Calculated properties

Formula, Case, Functional, Remark, Result
5-cation-layer unsupported (011) slab of polar Pmn2_1 HfO2, "orientation given for a 3.4 × 5.1 × 3.8 Å bulk cell, fluorine added as F⁻ to the positive face and substituted for oxygen on the negative face, 1 per face per 43 Å² cell", PBEsol on r²SCAN+rVV10 geometries, not checked against measurements; includes the effect of the field from its faces' net charge; it may have no barrier to the lower form; only metastable, "surface excess energy per unit area, averaged over the top and bottom surfaces and referenced to the crystal and free HF and H2O at 0 K 0.793 J m-2; ΔE vs. bulk m-phase (P21/c) and free HF and H2O at 0 K 330.1 meV per cation"
unsupported (100) nanosheet comprising 4 cationic layers of t-ZrO2 (P42/nmc), "3.6 x 3.6 x 5.2 Å reference cell for hkl, uncovered surfaces", r²SCAN on r²SCAN+rVV10 geometries, "not checked against measurements; the film left that phase as it relaxed, and what it became depends on the search", slab energy in excess of the bulk crystal divided by the total area of both surfaces 1.201 J m-2; ΔE_tot w.r.t. the bulk P21/c phase 781.0 meV per cation; abs. face-to-face vacuum-level offset 0.00 eV